Cs2Au2HfSe4 (C222, No. 21), lattice parameters set to Cs2Ag2HfSe4 values; DD-RSH-CAM; computed band gap 2.32 eV
CsAg2Br3 (Cmcm, No. 63); rSCAN (remark: doubtful: it includes the strain energy of another functional's geometry); formation energy -1.05 eV/atom
Hf5Fe4Ga (P4/mmm, No. 123); DFT (r2SCAN) (remark: doubtful); volume 16.1 Å³/atom
Sc3Ga2Al2N7 (R3m); DD-r2SCANH+SOC; computed band gap 1.97 eV